Computed values

1. ordered W0.5Mo0.5O3 (P4mm, tetragonal): r2SCAN meta-GGA min. optical phonon freq. at Γ (imag. as negative) -243.0 cm^-1
2. BGaAlP3 (Imm2, orthorhombic): PET-MAD-S 1.6 (machine-learned potential) min. optical phonon freq. at Γ (imag. as negative) 121.8 cm^-1
3. half-Heusler HfNiSi: GGA-PBE min. optical phonon freq. at Γ (imag. as negative) 238.3 cm^-1
4. SrHfSb2S2 (P4mm): r2SCAN meta-GGA min. optical phonon freq. at Γ (imag. as negative) -107.3 cm^-1
5. PdPtSe2S2, two-dimensional structure, uniaxially strained by +0.75% along a shortest lattice vector: GGA-PBEsol min. optical phonon freq. at Γ (imag. as negative) 92.71 cm^-1
6. CoSn2 (I4/mcm, tetragonal), ε_biax = +1.5% in the (001) plane: GGA-PBEsol min. optical phonon freq. at Γ (imag. as negative) 102.3 cm^-1
7. ScTaO4 (P-4m2): r2SCAN meta-GGA min. optical phonon freq. at Γ (imag. as negative) -139.1 cm^-1
8. wurtzite GaAs, under uniaxial strain of -0.75% in the [0001] direction: MACE-MPA-0+D3(BJ) (machine-learned potential) min. optical phonon freq. at Γ (imag. as negative) 67.91 cm^-1
9. HfNBr, sheet: PET-OMat-S+D3(BJ) (machine-learned potential) min. optical phonon freq. at Γ (imag. as negative) 46.70 cm^-1
10. NdFeAgSi3 (P-6m2, hexagonal): PET-OMat-S (machine-learned potential) min. optical phonon freq. at Γ (imag. as negative) 49.66 cm^-1
11. B2 RuAl (Pm-3m), +2.4% biaxial strain in the (001) plane, other dimensions held: revTPSS min. optical phonon freq. at Γ (imag. as negative) 295.4 cm^-1
12. RhCo2 (P-3m1, trigonal): GGA-PBE min. optical phonon freq. at Γ (imag. as negative) 103.5 cm^-1